Calculated properties

triclinic Pb<sub>4</sub>Cd<sub>3</sub>S<sub>5</sub>Te<sub>2</sub> (P1), neutral point defect Te<sub>Pb</sub> (site 2 of 4), 28-atom cell, from the pure elements by DFT-PBEsol -> formation enthalpy 1.39 eV
YScCu (P4/nmm), neutral Y-on-Sc antisite, 24-atom cell, from the pure elements by DFT-PBEsol -> formation enthalpy 0.36 eV